Crystal; Symmetry; Method; Maximum PM-phase persistent d-shell moment [μ_B]; Largest instantaneous d-electron local moment [μ_B]
AuBr₆Cu; R3̄; PBEsol+DMFT; 0.000; 0.239